- NiRh5 (No. 187): TPSS average volume per atom 13.3 Å³ per atom
- TlNaSb2Te4 (No. 12): PBE+D3 hole effective mass (harmonic mean over directions) 0.154 mₑ
- NbTaNa2O6 (No. 146): AM05 (remark: doubtful: it includes the strain energy of another functional's geometry) formation energy from the elements -2.53 eV/atom
- spinel iron thiochromite, -1.5% (001) biaxial strain, out-of-plane dimension fixed: DFT-PBE (remark: not the ground state) mean nearest-neighbour distance 2.311 Å, shortest S–X distance (X in the first shell) 2.277 Å, distance from S to its farthest first-shell neighbor 2.402 Å